Calculated properties

AlTaO4 [P2/c] by r2SCAN -> isotropic shear modulus μ (Hill approximation) 113.3 GPa, polycrystalline Young's modulus (Hill) 292.6 GPa, Voigt-Reuss-Hill Poisson ratio ν_VRH 0.291, longitudinal wave velocity of the polycrystalline aggregate 7.167 km s⁻¹, S-wave velocity of the polycrystalline material 3.892 km s⁻¹